First-principles data

crystal; symmetry; case; method; remark; VBM depth below vacuum [eV]
Fe₂Sr₂BaO₆; I4/mmm, tetragonal; (101) surface plane, 7.6 Å thick film; HSE06; "not the ground state; doubtful: this k-mesh is coarse for a metal"; 4.59
SrSiV₂O₈; P3̄, trigonal; (101̄0) surface plane, 4.6 Å thick film; HISS; -; 9.04
Zn₂Hg₃SeTe₄; Imm2, orthorhombic; (010) surface plane, 4.4 Å thick film; r2SCAN; -; 5.18
InScN₂; P3m1, trigonal; (112̄0) surface plane, 5.3 Å thick film; HISS; -; 5.35